Computed values

Q: What does r2SCAN+rVV10 with HSE06 band edges give for H substituting for S in tungstenite (S2W) (P6_3/mmc, No. 194)?
A: The no. of unpaired e⁻ (charge +1) is 0.00, the no. of unpaired e⁻ (charge 0) is 1 and the no. of unpaired e⁻ (charge -1) is 0.00.

Q: What does r2SCAN+rVV10 with HSE06 band edges give for Al vacancy in Ag2InAlSe4 (I-4) (remark: further charges may be stable)?
A: The no. of unpaired e⁻ (charge 0) is 1, the no. of unpaired e⁻ (charge -2) is 1 and the no. of unpaired e⁻ (charge -3) is 0.00.

Task: estimate the r2SCAN with HSE06 band edges result for Na on Ga's site in Na2Ga2GeO6 (C2/m) (remark: further charges may be stable).
Answer: no. of unpaired e⁻ (charge -1) 1 and no. of unpaired e⁻ (charge -2) 0.00

Q: What does r2SCAN with HSE06 band edges give for a C interstitial defect in HfO4Si (I4_1/amd, No. 141) (remark: further charges may be stable)?
A: The no. of unpaired e⁻ (charge +4) is 0.00, the no. of unpaired e⁻ (charge +2) is 0.00, the no. of unpaired e⁻ (charge 0) is 0.00, the no. of unpaired e⁻ (charge -1) is 1 and the no. of unpaired e⁻ (charge -2) is 0.00.

Task: estimate the r2SCAN with HSE06 band edges result for Cr substituting for Zn in CdHg2S4Zn (I-42m, No. 121) (remark: further charges may be stable).
Answer: no. of unpaired e⁻ (charge +2) 2, no. of unpaired e⁻ (charge +1) 3 and no. of unpaired e⁻ (charge 0) 4

Q: What does r2SCAN+rVV10 with HSE06 band edges give for P vacancy in CdSnSbP (Cc) (remark: further charges may be stable)?
A: The no. of unpaired e⁻ (charge 0) is 1 and the no. of unpaired e⁻ (charge -1) is 0.00.

Q: What does r2SCAN+rVV10 with HSE06 band edges give for a C interstitial defect in 2H-MoS2 (P6_3/mmc, No. 194)?
A: The no. of unpaired e⁻ (charge -1) is 1 and the no. of unpaired e⁻ (charge -2) is 0.00.

Q: What does r2SCAN+rVV10 with HSE06 band edges give for an O vacancy defect in epsilon-MoO3 (Wyckoff 2e, x = 0.6, y = 0.25, z = 0.18) (remark: further charges may be stable)?
A: The no. of unpaired e⁻ (charge +2) is 0.00, the no. of unpaired e⁻ (charge +1) is 1 and the no. of unpaired e⁻ (charge 0) is 0.00.

Q: What does r2SCAN with HSE06 band edges give for Br substituting for Se in FeSe2 (Pa-3, No. 205)?
A: The no. of unpaired e⁻ (charge +1) is 0.00 and the no. of unpaired e⁻ (charge 0) is 1.

Task: estimate the r2SCAN with HSE06 band edges result for interstitial H in Rb4ThMo4O16 (C2/c).
Answer: no. of unpaired e⁻ (charge +1) 0.00, no. of unpaired e⁻ (charge 0) 1 and no. of unpaired e⁻ (charge -1) 0.00

Q: What does r2SCAN with HSE06 band edges give for Ni on a lattice site in diamond cubic Si (Fd-3m, No. 227) (remark: further charges may be stable)?
A: The no. of unpaired e⁻ (charge 0) is 0.00 and the no. of unpaired e⁻ (charge -1) is 1.

Q: What does r2SCAN+rVV10 with HSE06 band edges give for S substituting for O in HO4PSn (P2_1/c, No. 14) (Wyckoff 4e, x = 0.49, y = 0.08, z = 0.77)?
A: The no. of unpaired e⁻ (charge +2) is 0.00, the no. of unpaired e⁻ (charge +1) is 1 and the no. of unpaired e⁻ (charge 0) is 0.00.

Task: estimate the r2SCAN with HSE06 band edges result for N vacancy in NH4CsF2 (Pnma).
Answer: no. of unpaired e⁻ (charge +3) 0.00, no. of unpaired e⁻ (charge +2) 1 and no. of unpaired e⁻ (charge +1) 0.00

Task: estimate the r2SCAN with HSE06 band edges result for Li substituting for Zn in F6SnZn (R-3, No. 148) (remark: further charges may be stable).
Answer: no. of unpaired e⁻ (charge 0) 1 and no. of unpaired e⁻ (charge -1) 0.00

Q: What does r2SCAN with HSE06 band edges give for Zr on Sr's site in SrZr4(PO4)6 (R-3)?
A: The no. of unpaired e⁻ (charge +2) is 0.00, the no. of unpaired e⁻ (charge +1) is 1, the no. of unpaired e⁻ (charge 0) is 2 and the no. of unpaired e⁻ (charge -1) is 1.

Task: estimate the r2SCAN+rVV10 with HSE06 band edges result for O substituting for Bi in BaBiFMg (P4/nmm, No. 129).
Answer: no. of unpaired e⁻ (charge +1) 0.00 and no. of unpaired e⁻ (charge 0) 1